First-principles data

| formula | symmetry | method | remark | calculated E$_{g}$ (incl. any SOC shift) − STH level depth [eV] |
|---|---|---|---|---|
| CsSb$_{2}$S$_{4}$ | P$\bar{1}$, #2 | derived from HSE06, and from the study of self-trapping (r2SCAN+rVV10, with the carrier's self-interaction removed), with any spin-orbit correction | - | 1.00 |
| HoAlO$_{3}$ perovskite | - | derived from HSE06, and from the study of self-trapping (r2SCAN, with the carrier's self-interaction removed), with any spin-orbit correction | 4f levels left out | 6.12 |
| Ca$_{2}$Zr$_{3}$O$_{8}$ | C2/m, #12 | derived from HSE06, and from the study of self-trapping (r2SCAN, with the carrier's self-interaction removed), with any spin-orbit correction | - | 3.24 |
| Ca$_{2}$Sn$_{3}$O$_{8}$ | C2/m, #12 | derived from HSE06, and from the study of self-trapping (r2SCAN, with the carrier's self-interaction removed), with any spin-orbit correction | - | 2.35 |
| La2SiO5 | P21/c | derived from HSE06, and from the study of self-trapping (r2SCAN, with the carrier's self-interaction removed), with any spin-orbit correction | - | 4.56 |
| Cs$_{2}$SiS$_{3}$ | C2/m, #12 | derived from HSE06, and from the study of self-trapping (r2SCAN, with the carrier's self-interaction removed), with any spin-orbit correction | - | 2.59 |
| Mg$_{2}$AuAlS$_{4}$ | I$\bar{4}$2m, #121 | derived from HSE06, and from the study of self-trapping (r2SCAN, with the carrier's self-interaction removed), with any spin-orbit correction | - | 2.02 |
| SmBi$_{3}$O$_{4}$Cl$_{4}$ | P4mm, #99 | derived from HSE06, and from the study of self-trapping (r2SCAN, with the carrier's self-interaction removed), with any spin-orbit correction | 4f levels left out | 2.51 |